Calculations on a (100)-oriented ordered ZnSe0.5S0.5 surface (Pmn21, orthorhombic) (7.8 Å thick film) with DFT-HSE06 yield a theoretical band gap of 3.60 eV.
With DFT-PBEsol, we obtain for the (100) surface of SnSiO4 (Pmn21) (7.4 Å film) a theoretical band gap of 0.57 eV.
With DFT (LDA), we obtain for Li2TaNbO6 (R3, rhombohedral) a theoretical band gap of 3.47 eV.
Calculations on a (100) film of RuCo2 (about 9 Å thick ({10-12} on the underlying hexagonal axes)) with DFT (LDA) yield a theoretical band gap of 0.00 eV.